Calculated properties

| Crystal | Symmetry | System | Functional | Remark | Transverse strain along [010] at 14.1% tensile strain [%] |
|---|---|---|---|---|---|
| NTi | Fm$\bar{3}$m, no. 225 | ordered alloy with Si substituting for 1 of 8 Ti atoms, neutral Ti7SiN8 cell of symmetry Fm-3m, in tension along [100], other stresses relaxed | r²SCAN | past the peak, where the crystal may have given way | -2.3 |